the gas-phase ligand exchange NbHF4 + AlH3 → NbH2F3 + AlH2F was studied in ωB97X-D3(BJ), where its length of the reacting Nb–F bond in the first reactant equals 1.86 Å, its Mayer bond order of the first reactant's reacting niobium–fluorine bond equals 0.95, its q_Hirshfeld(Nb) in the first reactant equals 1.05 e, its d(Al–H) of the reacting bond in the second reactant equals 1.59 Å, its second-reactant Mayer bond order for the Al–H bond that undergoes reaction equals 0.95 and its Hirshfeld charge on Al in the second reactant equals 0.49 e.
a ligand-transfer intermediate in the gas-phase reaction NbHF4 + BH3 → NbH2F3 + BH2F (singlet state, after bond formation but before bond cleavage) was studied in ωB97X-D3(BJ), where its Nb–F distance (bond broken in the reaction) equals 2.12 Å, its MBO(Nb–F) for the bond broken during the reaction equals 0.35, its B–H distance (bond broken in the reaction) equals 1.34 Å, its MBO(B–H) for the bond broken during the reaction equals 0.47, its distance between the Nb and H atoms that become bonded in the reaction equals 1.88 Å and its MBO of the Nb–H bond that forms in the reaction equals 0.50.
gas-phase ligand exchange between Nb(CH3)3F2 and Al(CH3)3 to form Nb(CH3)4F and Al(CH3)2F was studied in ωB97X-D3(BJ), where its length of the reacting Nb–F bond in the first reactant equals 1.89 Å, its Mayer bond order of the first reactant's reacting niobium–fluorine bond equals 0.97, its q_Hirshfeld(Nb) in the first reactant equals 0.90 e, its d(Al–C) of the reacting bond in the second reactant equals 1.96 Å, its second-reactant Mayer bond order for the Al–C bond that undergoes reaction equals 1.05 and its Hirshfeld charge on Al in the second reactant equals 0.59 e.